optB88-vdW predicts that CdCl2 (R-3m) (+4.5% shear strain between [1-100] and [0001]) (remark: without LO-TO splitting) has a maximum zone-center phonon frequency (no LO-TO splitting) of 226 cm⁻¹.

GGA-PBE predicts that Cu2TaNbS6 (Pmc2_1) ([010] axis strained uniaxially by +1.6%) has an atomic volume of 20.4 Å³ per atom.

r2SCAN meta-GGA gives In4Ga3P6As (Cm) (+1.12% shear strain between [010] and [100]) an avg. NN distance r_NN of 2.435 Å, a shortest As–X distance (X in the first shell) of 2.456 Å and a largest As–ligand distance in the first coordination shell of 2.633 Å.

SevenNet-l3i5+D3(BJ) (machine-learned potential) predicts that WMoS2Se2 (P3m1) has an atomic volume of 18.8 Å³ per atom.